Simulation summary

beta-N4Si3 (space group P6_3/m), complex formed by hafnium replacing silicon and a vacancy on the nitrogen sublattice, charge -2, spin 1/2, on the N site with 3 Si at a mean 1.74 Å, about Cs symmetry, nucleus: Si with 3 N at 1.80 to 1.82 Å, 2.62 Å from the atom with the most spin, mean of 2 alike
functional: DD-PBE0 on HSE06 geometries
remark: the isotropic part lacks core polarization
isotropic hyperfine constant a(²⁹Si): 57.8 MHz
axial spin-dipolar term b of the ²⁹Si A-tensor (A∥ = a_iso + 2b): -4.61 MHz

cubic O3Y2 (space group Ia-3), complex formed by silicon replacing yttrium and a vacancy on the oxygen sublattice, charge +2, spin 1/2, on the Y site with 6 O at a mean 2.28 Å, about C1 symmetry, nucleus: Si with 4 O at 1.68 to 1.69 Å, part of the defect, 3.74 Å from the atom with the most spin
functional: DD-PBE0 on HSE06 geometries
remark: the isotropic part lacks core polarization
isotropic hyperfine constant a(²⁹Si): 3.19 MHz
axial spin-dipolar term b of the ²⁹Si A-tensor (A∥ = a_iso + 2b): -0.30 MHz

diamond cubic Si (space group Fd-3m), S on Si's site next to S on Si's site, charge +1, spin 1/2, about D3d symmetry, nucleus: Si with 4 Si at 2.35 to 2.36 Å, 3.86 Å from the atom with the most spin, mean of 6 alike
functional: DFT-HSE06
remark: probably depends on the cell's size; sensitive to the k-mesh; the isotropic part lacks core polarization
isotropic hyperfine constant a(²⁹Si): -13.8 MHz
axial spin-dipolar term b of the ²⁹Si A-tensor (A∥ = a_iso + 2b): -0.42 MHz

4H-CSi, complex formed by titanium replacing silicon and a carbon interstitial, 4H polytype, charge -1, spin 1/2, on the quasi-cubic site of Si, about Cs symmetry, nucleus: Si with 4 C at 1.80 to 1.90 Å, 2.62 Å from the atom with the most spin, mean of 2 alike
functional: r²SCAN on HSE06 geometries
remark: the isotropic part lacks core polarization
isotropic hyperfine constant a(²⁹Si): -143 MHz
axial spin-dipolar term b of the ²⁹Si A-tensor (A∥ = a_iso + 2b): -8.89 MHz

α-quartz O2Si, complex formed by sulfur replacing oxygen and sodium in an interstitial position, charge 0, spin 1/2, about C1 symmetry, nucleus: Si with 4 O at 1.59 to 1.62 Å, 3.14 Å from the atom with the most spin
functional: PBEsol on HSE06 geometries
remark: the isotropic part lacks core polarization
isotropic hyperfine constant a(²⁹Si): -52.8 MHz
axial spin-dipolar term b of the ²⁹Si A-tensor (A∥ = a_iso + 2b): -2.73 MHz

alpha-Al2O3, complex formed by silicon replacing aluminum and zirconium replacing aluminum, charge -1, spin 1/2, about C1 symmetry, nucleus: Si with 3 O at 1.74 to 1.76 Å, part of the defect, 2.5 Å from the atom with the most spin
functional: DFT-HSE06
remark: this charge is never the stable one; the isotropic part lacks core polarization
isotropic hyperfine constant a(²⁹Si): 88.4 MHz
axial spin-dipolar term b of the ²⁹Si A-tensor (A∥ = a_iso + 2b): -1.50 MHz

hafnon (HfO4Si), complex formed by nitrogen replacing oxygen and a silicon-on-hafnium antisite, charge -2, spin 1/2, about C1 symmetry, nucleus: Si with 1 N at 1.68 Å and 2 O at 1.77 to 1.79 Å, part of the defect and with the most spin
functional: DD-PBE0 on HSE06 geometries
remark: the isotropic part lacks core polarization
isotropic hyperfine constant a(²⁹Si): -2104 MHz
axial spin-dipolar term b of the ²⁹Si A-tensor (A∥ = a_iso + 2b): -59.6 MHz

zinc-blende Si0.5Ge0.5, vanadium in an interstitial position, an ordered alloy, charge 0, spin 1/2, about C3v symmetry, nucleus: Si with 4 Ge at 2.39 to 2.40 Å, 4.6 Å from the atom with the most spin, mean of 6 alike
functional: DD-PBE0 on HSE06 geometries
remark: the ground state is unsure; the isotropic part lacks core polarization
isotropic hyperfine constant a(²⁹Si): 8.78 MHz
axial spin-dipolar term b of the ²⁹Si A-tensor (A∥ = a_iso + 2b): 0.25 MHz

ordered Hf0.5Zr0.5O2 (space group Pc), complex formed by silicon replacing hafnium and a vacancy on the oxygen sublattice, polar orthorhombic phase, Hf and Zr in alternate (001) planes, charge +1, spin 1/2, on the O site with 2 Hf and 2 Zr at a mean 2.19 Å, about C1 symmetry, nucleus: Si with 5 O at 1.72 to 1.87 Å, part of the defect, 3.79 Å from the atom with the most spin
functional: DFT-HSE06
remark: this charge is never the stable one; the isotropic part lacks core polarization
isotropic hyperfine constant a(²⁹Si): -6.19 MHz
axial spin-dipolar term b of the ²⁹Si A-tensor (A∥ = a_iso + 2b): -0.39 MHz